AlGaB2P4 in Cm, #8; PET-MAD-S 1.6 (machine-learned potential) (remark: without LO-TO splitting); highest phonon wavenumber at q = 0 (without LO–TO splitting) 708 cm⁻¹
intermetallic WAl5 in R32, #155, uniaxially strained by +3.6% along [1-100], zero transverse strain; HSE06 hybrid DFT (remark: without LO-TO splitting); highest phonon wavenumber at q = 0 (without LO–TO splitting) 396 cm⁻¹
TiMoSiGe3 in C2, #5, biaxial ε_∥ = -1.5%, (010) plane; DFT (PBEsol) (remark: without LO-TO splitting); highest phonon wavenumber at q = 0 (without LO–TO splitting) 378 cm⁻¹
Cd2SnPbPBi3 in P1, #1, fixed Cd2SnPbPSb3 cell; PET-OMAD-S (machine-learned potential) (remark: doubtful: the cells may differ in a second way, such as a distortion that only some of them made, so their differences needn't come from the stated change; without LO-TO splitting); highest phonon wavenumber at q = 0 (without LO–TO splitting) 325 cm⁻¹